1. Ru2SiTi2 (space group P3m1, trigonal): r²SCAN density ρ 7.80 g/cm3, formation energy ΔE_cp relative to the most competing phases 47 meV atom⁻¹, cohesive energy E_c 6.17 eV/atom, electronic density of states at the Fermi level N(E_F) 0.14 per eV per atom
2. N9TaZr8 (space group I4/mmm, tetragonal): r²SCAN density ρ 8.06 g/cm3, formation energy ΔE_cp relative to the most competing phases 58 meV atom⁻¹, cohesive energy E_c 7.19 eV/atom, electronic density of states at the Fermi level N(E_F) 0.34 per eV per atom
3. CuNi4O5 (space group C2/m, monoclinic): r2SCAN+U density ρ 6.81 g/cm3, formation energy ΔE_cp relative to the most competing phases 53 meV atom⁻¹
4. magnesium arsenide (space group P6_3/mmc, hexagonal): r2SCAN+rVV10 density ρ 3.11 g/cm3, cohesive energy E_c 3.04 eV/atom [experiment: Mg3As2 (phase not stated): density 3.15 g/cm³ (298 K)]
5. Hf4Ni5Sn4 (space group P-43m, cubic): r²SCAN density ρ 10.73 g/cm3, formation energy ΔE_cp relative to the most competing phases 61 meV atom⁻¹, cohesive energy E_c 5.33 eV/atom, electronic density of states at the Fermi level N(E_F) 0.31 per eV per atom
6. Mn2O6Ru (space group P4_2/mnm, tetragonal): r²SCAN density ρ 5.85 g/cm3, formation energy ΔE_cp relative to the most competing phases -4 meV atom⁻¹, cohesive energy E_c 5.05 eV/atom
7. La2O5Sn (space group Pccn, orthorhombic): r2SCAN+rVV10 density ρ 7.16 g/cm3, formation energy ΔE_cp relative to the most competing phases 40 meV atom⁻¹, cohesive energy E_c 6.38 eV/atom
8. Mo2O6Zn (space group P1, triclinic): r²SCAN density ρ 5.43 g/cm3, formation energy ΔE_cp relative to the most competing phases 94 meV atom⁻¹, cohesive energy E_c 5.24 eV/atom